Computed values

## surface-hydroxylated (1̄11)-oriented monoclinic HfO₂ carrying 2.3 terminally bound and 2.3 bridged OH per nm², reaction O-H* + Hf(NMe2)4 → O-Hf(NMe2)3* + HNMe2 (Hf(NMe2)4 = tetrakis(dimethylamido)hafnium) at a full inhibitor layer of (dimethylamino)trimethylsilane (bound by SiMe3(NMe2) + H* → SiC3H9* + C2H7N; 3.1 per nm²), 1.31 nm² cell
HSE06-D3(BJ)//r²SCAN+rVV10 results
remark: not checked against measurements; from a constrained structure, not a true saddle
transition-state energy (relative to the separated reactants): 3.77 eV
activation barrier (from the adsorbed state): 4.52 eV
shift of the transition-state energy by the inhibitor (inhibited less uninhibited surface, each at its best site): 6.66 eV

## clean TiN(100), reaction [C8H17S]* + Mo(CO)6 → [C8H17S]Mo(CO)5* + CO at a full inhibitor layer of 1-octanethiol (bound by OctSH → C8H17S* + ½ H2; 5.6 per nm²), 1.78 nm² cell, gas at 10 Pa
transition-state theory on optB88-vdW//r²SCAN+rVV10 results
remark: not checked against measurements; from a constrained structure, not a true saddle; with estimated vibrations
log10 of the rate constant of the reaction from the adsorbed state in s⁻¹ (250 °C): -83.3